Computed values

## LaPdGa₂Al₄ [P4/mmm, #123]
HSE results
volume: 18.9 Å³ per atom

## MoCuAl [I4mm, #107]
WC results
volume: 13.7 Å³ per atom